{"formula": "Ca2TiPtO6", "sg": "C2/m", "case": "ε_biax = -0.5% in the (010) plane", "xc": "PBEsol", "lattice constant a [Å]": 9.836, "lattice constant b [Å]": 3.062, "lattice constant c [Å]": 7.311, "density [g/cm³]": 6.322, "mean distance to the nearest neighbour [Å]": 2.042, "shortest distance from Ti to its first shell of neighbours [Å]": 1.916}
{"formula": "PtNi3SiGe3", "sg": "Pm", "case": "ε_biax = -3% in the (001) plane", "xc": "PBEsol", "lattice constant a [Å]": 5.201, "lattice constant b [Å]": 3.371, "lattice constant c [Å]": 6.025, "density [g/cm³]": 9.700, "mean distance to the nearest neighbour [Å]": 2.325, "shortest distance from Si to its first shell of neighbours [Å]": 2.221}
{"formula": "Ti2AlO4", "sg": "Fd-3m", "case": "at 3 GPa", "xc": "PBEsol", "lattice constant a [Å]": 8.234, "density [g/cm³]": 4.444, "mean distance to the nearest neighbour [Å]": 1.847, "shortest distance from Al to its first shell of neighbours [Å]": 1.757, "longest distance from Al to its first shell of neighbours [Å]": 1.757, "change in volume [%]": -1.288}
{"formula": "CdZnS2", "sg": "Ima2", "xc": "r2SCAN", "lattice constant a [Å]": 7.963, "lattice constant b [Å]": 8.003, "lattice constant c [Å]": 11.23, "density [g/cm³]": 4.489, "mean distance to the nearest neighbour [Å]": 2.388, "shortest distance from S to its first shell of neighbours [Å]": 2.314}
{"formula": "MgTi2O4", "sg": "Fd-3m", "case": "at 2.5 GPa", "xc": "r2SCAN", "lattice constant a [Å]": 8.426, "density [g/cm³]": 4.087, "mean distance to the nearest neighbour [Å]": 1.968, "shortest distance from Ti to its first shell of neighbours [Å]": 2.043, "longest distance from Ti to its first shell of neighbours [Å]": 2.043, "change in volume [%]": -1.284, "lab value": "MgTi2O4 (spinel, Fd-3m) at ambient pressure: a = 8.474 Å (normal spinel), density 4.05 g/cm³ (pycnometry)"}
{"formula": "HfCo6Ge6", "sg": "P6/mmm", "case": "-2.4% uniaxial strain parallel to [1-100]", "xc": "PBE", "lattice constant a [Å]": 4.975, "lattice constant c [Å]": 7.820, "density [g/cm³]": 9.446, "mean distance to the nearest neighbour [Å]": 2.454, "shortest distance from Co to its first shell of neighbours [Å]": 2.414, "longest distance from Co to its first shell of neighbours [Å]": 2.640}
{"formula": "Ni7Si4", "sg": "P-6m2", "case": "ε_biax = +1.5% in the (0001) plane", "xc": "PBEsol", "lattice constant a [Å]": 3.879, "lattice constant c [Å]": 9.615, "density [g/cm³]": 6.935, "mean distance to the nearest neighbour [Å]": 2.300, "shortest distance from Ni to its first shell of neighbours [Å]": 2.239, "longest distance from Ni to its first shell of neighbours [Å]": 2.569}
{"formula": "LiCaCrF6", "sg": "P-31c", "case": "spins ferromagnetic", "xc": "PBEsol", "lattice constant a [Å]": 5.084, "lattice constant c [Å]": 9.764, "density [g/cm³]": 3.236, "mean distance to the nearest neighbour [Å]": 1.960, "lab value": "LiCaCrF6 (LiCaAlF6 type, P-31c): a = 5.095, c = 9.72 Å"}